Formula	Space group	Case	Method	Remark	Result
monoclinic HfZrO₄ (HZO)	Pc, No. 7	vacancy on the zirconium sublattice (VZr), polar orthorhombic phase, Hf and Zr in alternate (001) planes, charge -4	r2SCAN	-	mean Bader charge per atom for 2 Hf atoms lying 3.4 Å from the defect center 2.63 e; mean Bader charge per atom for 2 Zr atoms lying 3.5 Å from the defect center 2.65 e; mean Bader charge per atom for 2 O atoms lying 3.5 Å from the defect center -1.33 e; Bader charge on a single Zr atom at 3.7 Å from the defect centre 2.62 e
bare W(110) vs. a-HfO₂ (6.7 OH/nm²)	-	initial uptake of tetrakis(dimethylamido)hafnium after the inhibitor 1,2,4-triazole (100 Pa; a layer with a one-molecule gap in each cell wherever it stays), precursor at 10 Pa	transition-state theory on optB88-vdW//r2SCAN+rVV10 (no better than guessing on published processes)	r2SCAN+rVV10 missed its lab check on sticking probabilities; first steps on ideal surfaces, not a film's selectivity; one patch of a glass that a learned potential made; this approach missed its lab check on selectivity; uptake on W(110) may be too high	log10 of the relative uptake rate on W(110) versus HfO₂ at 150 °C 0.4
a-Si₃N₄ with 4.3 NH₂/nm² and 4.3 NH/nm²	-	MoO2Cl2 adsorbed on a full inhibitor layer of methanesulfonic acid (bound by MeSO3H + NH2* → CH3SO3* + NH3; 3.4 per nm²), 1.16 nm² cell	rev-vdW-DF2//r2SCAN+rVV10	not checked against measurements; one patch of a glass that a learned potential made; the slab has a lower form	energy change on adsorption of the intact molecule (negative if bound) -0.58 eV
bare W(110)	-	ordered monolayer of the thiol C7H8S (R-SH → RS* + ½ H2, R = benzyl), 4.04 molecules per nm², 2 per cell	rev-vdW-DF2	-	avg. no. of bonds to substrate 3.5 per molecule; mean d(S_mol–W_surf) 2.59 Å